amorphous Al2O3 film surface with an areal OH density of 7.2/nm², reaction [C5H7O2]* + Mo(C6H6)2 → [C5H7O2]Mo(C6H6)* + C6H6 at a full inhibitor layer of acetylacetone (enol) (bound by Hacac + OH* → C5H7O2* + H2O; 3.6 per nm²), 1.11 nm² cell; rev-vdW-DF2//r2SCAN+rVV10 (remark: not checked against measurements; a structure isn't fully relaxed; one patch of a glass that a learned potential made; the slab has a lower form); reaction energy (from the separated reactants to the separated products) 1.33 eV
the reaction cyclo[CH2CH2CH2CH2CH2]* → cyclo[CH2CH2CH2CH2CH]* + H* on Mo(110); r2SCAN+rVV10//rev-vdW-DF2 (remark: not checked against measurements); reaction energy (each species adsorbed separately) -0.86 eV
surface reaction CCH2CH2CH(O)CHC* + O* ⟶ CCH2CHCH(O)CHC* + OH* on the Ru(0001) slab; RPBE//rev-vdW-DF2 (remark: not checked against measurements); reaction energy (each species adsorbed separately) 1.14 eV
decomposition step of surface-bound cyclic C(CHCH)CCHCHCH to cyclic C(CCH)CCHCHCH plus adsorbed H on Rh(211); optB88-vdW//rev-vdW-DF2 (remark: not checked against measurements); reaction energy (each species adsorbed separately) -0.14 eV
amorphous Si3N4 with 4.3 NH2 and 4.3 NH per nm², reaction [C4H10O3Si]H* + Hf(NMe2)4 → [C4H10O3Si]Hf(NMe2)3* + HNMe2 (Hf(NMe2)4 = tetrakis(dimethylamido)hafnium) at a full inhibitor layer of butyltrihydroxysilane (bound by Si(nBu)(OH)3 + NH2* → SiC4H11O3* + NH3; 3.4 per nm²), less one molecule per cell,, 1.16 nm² cell; r2SCAN+rVV10 (remark: not checked against measurements; its edge-sharing tetrahedra may be unusually reactive; one patch of a glass that a learned potential made; the reference layer relaxed to a lower form; the slab has a lower form); reaction energy (from the separated reactants to the adsorbed products) -1.92 eV
amorphous SiO2 film surface with an areal OH density of 4.1/nm², reaction [C5H15N2Si]* + Ru(tmm)(CO)3 → [C5H15N2Si]Ru(tmm)(CO)2* + CO (Ru(tmm)(CO)3 = tricarbonyl(trimethylenemethane)ruthenium) at a full inhibitor layer of tris(dimethylamino)(methyl)silane (bound by SiMe(NMe2)3 + H* → SiC5H15N2* + C2H7N; 1.4 per nm²), 1.45 nm² cell; r2SCAN+rVV10 (remark: not checked against measurements; one patch of a glass that a learned potential made; the slab has a lower form); reaction energy (from the separated reactants to the adsorbed products) 0.59 eV; reaction energy (from the separated reactants to the separated products) 0.80 eV
NH3* + O* -> NH2* + OH* on N/Ti-terminated TiN (100); optB88-vdW//rev-vdW-DF2 (remark: not checked against measurements); reaction energy (each species adsorbed separately) 0.22 eV
CH2* + CH* formation from CH2CH* on the (10-11) plane of ε-TaN with a terminating N layer; RPBE//rev-vdW-DF2 (remark: not checked against measurements); reaction energy (each species adsorbed separately) -0.74 eV
Si(001)-(2×1):H surface with SB steps of the nonrebonded type, bare only at the reaction site, reaction SiH2Cl* + H* → SiH2* + HCl(g) (elimination from an adsorbed fragment; the group's Cl leaves with the other site's H) at two neighbouring atoms of a step's edge (Si-SiH2Cl and Si-H), 4.73 nm² cell; HSE06-D3(BJ)//r2SCAN+rVV10 with a CCSD(T) cluster correction (remark: not checked against measurements; the path's product lies well above the lowest); reaction energy (to the adsorbed products, before desorption) 3.28 eV
breakup of surface-bound SiFI2 into surface-bound SiI2 and F fragments on (021)-oriented, Si-terminated C49 TiSi2 (crystal axes chosen so that a < c < b); r2SCAN+rVV10//rev-vdW-DF2 (remark: not checked against measurements; an adsorbate has partly split); reaction energy (each species adsorbed separately) -0.18 eV
W(110) at a terrace loading of 0.9 Cl/nm², etch step *WCl3 + *Cl → WCl4(g) (the W is an adatom, and takes Cl from the terrace), 1.13 nm² cell; rev-vdW-DF2//r2SCAN+rVV10 (remark: not checked against measurements; a structure isn't fully relaxed; its electronic state is in doubt); reaction energy (to the adsorbed product in its lowest form found) 0.55 eV